formula; symmetry; theory; result
Li2ZrTeO6; R3; r²SCAN; "Zr 4d orbital occupancy per atom 1.8; band center ε_4d − E_VBM of occupied Zr states -2.98 eV; Te 5s orbital occupancy per atom 0.7; band center ε_5s − E_VBM of occupied Te states -8.90 eV; Te 5p orbital occupancy per atom 1.2; band center ε_5p − E_VBM of occupied Te states -5.04 eV"
monoclinic C6H8N2O; P21/c, no. 14; r²SCAN+rVV10; "N 2p orbital occupancy per atom 3.4; band center ε_2p − E_VBM of occupied N states -5.04 eV"
monoclinic CoSc6Te5; C2/m, no. 12; r²SCAN+rVV10; "Co 3d orbital occupancy per atom 7.9; centroid of the occupied Co 3d PDOS (EF = 0) -1.98 eV; Sc 3d orbital occupancy per atom 1.9; centroid of the occupied Sc 3d PDOS (EF = 0) -2.22 eV; Te 5s orbital occupancy per atom 1.7; centroid of the occupied Te 5s PDOS (EF = 0) -12.06 eV"
tetragonal FePd3Pt12; P4/mmm, no. 123; r²SCAN; "Fe 3d orbital occupancy per atom 6.3; centroid of the occupied Fe 3d PDOS (EF = 0) -4.12 eV; Pd 4d orbital occupancy per atom 9.2; centroid of the occupied Pd 4d PDOS (EF = 0) -2.84 eV; Pt 5d orbital occupancy per atom 8.9; centroid of the occupied Pt 5d PDOS (EF = 0) -3.40 eV"
Rh4Zn2InSn; P4/mmm; r²SCAN; "Rh 4d orbital occupancy per atom 8.6; centroid of the occupied Rh 4d PDOS (EF = 0) -2.55 eV; Zn 3d orbital occupancy per atom 10; centroid of the occupied Zn 3d PDOS (EF = 0) -7.40 eV; In 5s orbital occupancy per atom 1.2; centroid of the occupied In 5s PDOS (EF = 0) -6.90 eV"
tetragonal BaCa3S4; P4/mmm, no. 123; r²SCAN+rVV10; "Ba 5p orbital occupancy per atom 6.0; band center ε_5p − E_VBM of occupied Ba states -11.05 eV; S 3p orbital occupancy per atom 5.4; band center ε_3p − E_VBM of occupied S states -1.34 eV"
monoclinic Al3NiY3; C2/m, no. 12; r²SCAN; "Y 4d orbital occupancy per atom 2.0; centroid of the occupied Y 4d PDOS (EF = 0) -1.69 eV; Ni 3d orbital occupancy per atom 8.9; centroid of the occupied Ni 3d PDOS (EF = 0) -2.08 eV; Al 3p orbital occupancy per atom 2.4; centroid of the occupied Al 3p PDOS (EF = 0) -2.16 eV"
monoclinic Ag3Br6Cl2Mo; C2/m, no. 12; r²SCAN+U+rVV10; "Cl 3p orbital occupancy per atom 5.5; centroid of the occupied Cl 3p PDOS (EF = 0) -2.85 eV"
monoclinic AgBr4Pu; C2/m, no. 12; r²SCAN+rVV10; "Ag 4d orbital occupancy per atom 9.9; band center ε_4d − E_VBM of occupied Ag states -2.59 eV; Pu 6d orbital occupancy per atom 1.9; Pu 5f orbital occupancy per atom 5.3; band center ε_5f − E_VBM of occupied Pu states -0.55 eV; Br 4p orbital occupancy per atom 5.3"
triclinic CsS2SeV; P-1, no. 2; r²SCAN+rVV10; "Cs 5p orbital occupancy per atom 6.0; band center ε_5p − E_VBM of occupied Cs states -8.58 eV; V 3d orbital occupancy per atom 3.7; band center ε_3d − E_VBM of occupied V states -2.77 eV; Se 4p orbital occupancy per atom 4.5; band center ε_4p − E_VBM of occupied Se states -2.75 eV"
orthorhombic As3Cu3Sm2; Pnma, no. 62; r²SCAN; "Sm 5d orbital occupancy per atom 2.2; Cu 3d orbital occupancy per atom 9.7; centroid of the occupied Cu 3d PDOS (EF = 0) -3.36 eV; As 4s orbital occupancy per atom 1.6; centroid of the occupied As 4s PDOS (EF = 0) -11.55 eV; As 4p orbital occupancy per atom 4.0"
orthorhombic Br2Cl2Cs2Pd; Cmmm, no. 65; r²SCAN+rVV10; "Cl 3p orbital occupancy per atom 5.6; band center ε_3p − E_VBM of occupied Cl states -2.24 eV"
monoclinic Ca3N6Np2U; C2/m, no. 12; r²SCAN; "U 6d orbital occupancy per atom 1.9; centroid of the occupied U 6d PDOS (EF = 0) -3.77 eV; U 5f orbital occupancy per atom 2.6; centroid of the occupied U 5f PDOS (EF = 0) -1.77 eV; Np 6d orbital occupancy per atom 1.7; centroid of the occupied Np 6d PDOS (EF = 0) -3.53 eV"
Cu2UO2(AsO4)2; C2/m; r²SCAN+U; "As 4s orbital occupancy per atom 0.5; band center ε_4s − E_VBM of occupied As states -8.77 eV; As 4p orbital occupancy per atom 1.2; band center ε_4p − E_VBM of occupied As states -4.86 eV; O 2p orbital occupancy per atom 4.8; band center ε_2p − E_VBM of occupied O states -2.55 eV"
tetragonal Au5Cu4Mn; P4/mmm, no. 123; r²SCAN; "Mn 3d orbital occupancy per atom 5.5; centroid of the occupied Mn 3d PDOS (EF = 0) -3.44 eV; Cu 3d orbital occupancy per atom 9.8; centroid of the occupied Cu 3d PDOS (EF = 0) -2.54 eV; Au 5d orbital occupancy per atom 9.7; centroid of the occupied Au 5d PDOS (EF = 0) -4.87 eV"
orthorhombic As2NV4; Pbam, no. 55; r²SCAN; "V 3d orbital occupancy per atom 3.9; centroid of the occupied V 3d PDOS (EF = 0) -2.26 eV; As 4s orbital occupancy per atom 1.6; centroid of the occupied As 4s PDOS (EF = 0) -12.41 eV; As 4p orbital occupancy per atom 3.6; centroid of the occupied As 4p PDOS (EF = 0) -4.60 eV"
triclinic C18H10N4O4Zn; P-1, no. 2; r²SCAN+rVV10; "Zn 3d orbital occupancy per atom 9.9; band center ε_3d − E_VBM of occupied Zn states -4.39 eV; C 2p orbital occupancy per atom 2.6; band center ε_2p − E_VBM of occupied C states -5.20 eV; O 2p orbital occupancy per atom 4.8; band center ε_2p − E_VBM of occupied O states -2.85 eV"
rhombohedral B6Fe12La; R-3m, no. 166; r²SCAN; "La 5d orbital occupancy per atom 2.3; centroid of the occupied La 5d PDOS (EF = 0) -2.95 eV; La 4f orbital occupancy per atom 0.2; centroid of the occupied La 4f PDOS (EF = 0) -2.29 eV; Fe 3d orbital occupancy per atom 6.7; centroid of the occupied Fe 3d PDOS (EF = 0) -2.87 eV"
monoclinic B8CuO16Tb2; P21/c, no. 14; r²SCAN+U; "Tb 5d orbital occupancy per atom 1.1; band center ε_5d − E_VBM of occupied Tb states -3.66 eV; Cu 3d orbital occupancy per atom 9.2; band center ε_3d − E_VBM of occupied Cu states -2.90 eV; B 2p orbital occupancy per atom 1.1; band center ε_2p − E_VBM of occupied B states -5.62 eV"
monoclinic AgClTe2; P21/c, no. 14; r²SCAN+rVV10; "Ag 4d orbital occupancy per atom 9.9; band center ε_4d − E_VBM of occupied Ag states -3.14 eV; Te 5s orbital occupancy per atom 1.9; band center ε_5s − E_VBM of occupied Te states -11.13 eV; Te 5p orbital occupancy per atom 4.0; band center ε_5p − E_VBM of occupied Te states -2.84 eV"
Ba2Mn(PO4)2; P21/c; r²SCAN+U; "O 2p orbital occupancy per atom 5.2; band center ε_2p − E_VBM of occupied O states -3.52 eV"
triclinic Fe2(C2O4)(HPO4)2·2H2O; P-1, no. 2; r²SCAN+U+rVV10; "P 3p orbital occupancy per atom 1.1; band center ε_3p − E_VBM of occupied P states -5.18 eV; O 2p orbital occupancy per atom 5.0; band center ε_2p − E_VBM of occupied O states -3.13 eV"
Na3ReO5; P3121; r²SCAN; "Re 5d orbital occupancy per atom 3.8; band center ε_5d − E_VBM of occupied Re states -4.94 eV; O 2p orbital occupancy per atom 4.9; band center ε_2p − E_VBM of occupied O states -2.31 eV"
orthorhombic Sn2SrTe4; Cmcm, no. 63; r²SCAN+rVV10; "Sn 5s orbital occupancy per atom 1.8; centroid of the occupied Sn 5s PDOS (EF = 0) -6.63 eV; Sn 5p orbital occupancy per atom 2.0; Te 5s orbital occupancy per atom 1.8; centroid of the occupied Te 5s PDOS (EF = 0) -11.24 eV; Te 5p orbital occupancy per atom 4.5"